Computed values

The neutral Ar interstitial in LaNiO$_{6}$At (P312) (27 atoms/cell) was studied in SCAN0, where its calculated widest gap near the Fermi level equals 2.212 eV and its calculated gap between filled and empty levels equals 2.212 eV. Measurements on RuO2 (P42/mnm) find a formation enthalpy of -72 kcal/mol (298 K). Within HSE06, RuO$_{2}$ (ruthenia) (C2/m) (remark: doubtful: it includes the strain energy of another functional's geometry) is found to have a formation energy of -0.88 eV/atom. The (001) surface of La5RuTe4 (I4/m) (12.8 Å film) was studied in vdW-DF3-opt2, where its work function equals 3.45 eV. Within MS2, the (010) face of Cd$_{2}$HgSeTe$_{2}$ (Cm) (9.0 Å thick) (remark: doubtful: it includes the strain energy of another functional's geometry) is found to have a surface energy of 0.23 J/m2. Within TM, Y substituting for La in LaNi2Al3 (P6/mmm) (1 in 9) (remark: doubtful: it includes the strain energy of another functional's geometry) is found to have a substitution energy of -0.27 eV. Within optB88-vdW, the (110) surface of Ti2NbRh3 (P4/mmm) (4.1 Å film) is found to have a calculated band gap of 0.00 eV. Within r²SCAN, a (110) slab of Ta$_{4}$Rh (around 10 Å thick, {310} surface in the parent cubic setting, substitutional V on the outermost Ta sites) is found to have a density of states within about 0.2 eV of the Fermi level of 0.949 states/eV per atom, a spin polarisation near the Fermi level of 9.48 % and a largest spin moment on one atom of 2.228 μB. The (110) face of NbNi$_{2}$Al (P4/mmm) (13.7 Å thick) was studied in HSE06 (remark: doubtful: it includes the strain energy of another functional's geometry), where its surface energy equals 2.09 J/m2. TaTiNb$_{22}$ (C2/m) was studied in r²SCAN, where its density of states within about 0.4 eV of the Fermi level equals 1.379 states/eV per atom and its energy of mixing from TiNb11 and TaNb11 in the Cmmm structure equals -0.578 meV/atom. The (110) face of MoIr$_{2}$Al (P4/mmm) (6.0 Å thick) was studied in PET-OMAD-S (machine-learned potential), where its surface energy equals 2.95 J/m2. A neutral Se-site vacancy (next to 6 In) in In$_{2}$Bi$_{2}$Se$_{5}$ (P-3m1) (36-atom supercell, elemental reference states) was studied in optB88-vdW (remark: doubtful: it includes the strain energy of another functional's geometry), where its formation energy equals 1.29 eV. The (11-20) surface of CsCrVCl6 (P312) (9.3 Å film) was studied in PBEsol, where its electron affinity equals 4.65 eV. A neutral Ga vacancy (site 2 of 3) in Ga5AlN6 (Pmm2) (48-atom cell, from the pure elements) was studied in HSE06 (remark: doubtful: it includes the strain energy of another functional's geometry), where its formation energy equals 7.82 eV. Within HSE06, the (100) face of PtAu$_{4}$Ag$_{4}$ (I4/mmm) (8.5 Å thick) is found to have a calculated band gap of 0.00 eV. Within SevenNet-l3i5 (machine-learned potential), scheelite lanthanum orthoniobate is found to have a formation energy of -3.10 eV/atom. YZrBi (P4/nmm) was studied in MACE-MPA-0 (machine-learned potential), where its bulk modulus equals 84 GPa. A neutral Tl vacancy in K2TlInO4 (P2/m) (32-atom cell) was studied in BLYP+D3(BJ), where its net spin moment of the cell equals 3 μB and its largest spin moment on one atom equals 0.421 μB. Ni substituting for Si in ZrPdSi (Pnma) (1 in 8) was studied in r²SCAN, where its lattice constant a equals 6.617 Å, its lattice constant b equals 3.876 Å, its lattice constant c equals 7.653 Å, its mean distance from the doped site to its 9 nearest neighbours equals 2.652 Å and its change in volume per atom equals -0.336 %. Within HISS, the (100) surface of Cd5SeTe4 (Imm2) (9.1 Å film) is found to have an electron affinity of 3.67 eV. Within PBEsol+D3, the (11-20) face of CdAlAsSe (R3m) (4.1 Å thick) is found to have an ionization potential of 5.64 eV. A neutral Al-site vacancy (site 1 of 2) in GaAl$_{4}$Se$_{7}$ (Pmn2$_{1}$) (24 atoms/cell) was studied in OFR2 (remark: doubtful: the average over energy may be far from the value at the Fermi level itself, and can even change the other way), where its density of states within about 0.4 eV of the Fermi level equals 0.236 states/eV per atom. Within r2SCAN+D3(BJ), a free-standing 2D crystal of ordered MoSe$_{1.8}$Te$_{0.2}$ (Cm) (1 monolayer) (remark: doubtful) is found to have an electron affinity of 4.05 eV. CaMg$_{3}$CuSe$_{5}$ (Imm2) was studied in r²SCAN, where its calculated band gap equals 0.00 eV. Within HSE06, WRhPtNi (I-4m2) is found to have a density of states within about 0.4 eV of the Fermi level of 0.416 states/eV per atom. Within r²SCAN, the (100) face of VO (vanadium(II) oxide) (P4/nmm) (7.0 Å thick) is found to have a mean distance to the nearest neighbour of 1.954 Å, a distance between the film's outermost nuclei of 5.767 Å and a shortest distance between two atoms of 1.850 Å. The (100) face of CaMgGa$_{3}$ (I-4m2) (6.3 Å thick) was studied in r²SCAN (remark: doubtful: the cells may differ in a second way, such as a distortion that only some of them made, so their differences needn't come from the stated change), where its work function equals 3.96 eV. Within r2SCAN+rVV10, Sr substituting for Rb in Rb2PdH6 (Fm-3m) (1 in 8) (remark: doubtful) is found to have a net spin moment of the cell of 0.111 μB and a largest spin moment on one atom of 0.006 μB. Within HSEsol, ZrNbPd$_{12}$Sb$_{2}$ (I4/mmm) is found to have a calculated band gap of 0.00 eV. Within BEEF-vdW, the (10-10) face of hexagonal Laves phase TaV$_{2}$ (13.1 Å thick) is found to have a work function of 4.33 eV. Within r²SCAN, a neutral Te-site vacancy (site 4 of 6) in In$_{6}$GaTe$_{6}$Se (Cm) (42-atom supercell, elemental reference states) (remark: doubtful: it includes the strain energy of another functional's geometry) is found to have a formation energy of 1.07 eV. The (100) surface of TaPd (P4/nmm) (8.2 Å film) was studied in r²SCAN, where its surface energy equals 2.70 J/m2. Within PBEsol, Co substituting for Ir in BaIrNiCu (R3m) (1/8 substitution) is found to have a substitution energy of 0.78 eV.